Calculated properties

compound & space group & case & theory & remark & result \\
\hline
monoclinic VLaO4 & - & point defect Zr_{La} & r2SCAN with HSE06 band edges & further charges may be stable & unpaired-electron count n_unp at a net charge of +1 0.00; unpaired-electron count n_unp at a net charge of 0 1 \\
Sc2AsSe & P63/mmc & neutral As vacancy, As-rich & r2SCAN & - & formation energy 4.3 eV \\
rhombohedral BiI3 & - & point defect V_{Bi} & r2SCAN+rVV10 with HSE06 band edges & - & 0–0 transition energy for electron capture starting from charge state -1 1.60 eV; relaxation energy for electron capture in charge state -1 1.46 eV; mean phonon energy ħω for electron capture at q = -1 11 meV; lower bound to the Huang-Rhys S factor for electron capture at a centre in charge state -1 137.8; classical barrier for electron capture by multiphonon emission at a center of charge -1 0.00 eV \\
KBOF2 & P21/c & F on O's site, site 4e at 0.2 0.14 0.3, in the growth that favours it most & r2SCAN with HSE06 band edges & - & defect formation energy E^f for a mid-gap Fermi level 0.96 eV \\
cubic Zn3CdSe4 & P-43m & small electron polaron & r2SCAN & no self-trapped carrier was found & E_ST 0.00 eV \\
MgTe & F-43m & Te migration by the vacancy mechanism, charge: -2, path: the easiest & HSE06 on a learned potential's paths & - & barrier height for migration 1.30 eV \\
scheelite ZrGeO4 (001) & - & outermost layer 2 O, subsurface ZrGe, from the bulk band edges & r2SCAN & - & EA 3.4 eV \\
wurtz-stannite CdLi2SiS4 & - & point defect Cd_{Li}, Δμ at the growth limit of lowest defect ΔH_f & r2SCAN with HSE06 band edges & - & defect formation energy E^f for a mid-gap Fermi level -0.01 eV \\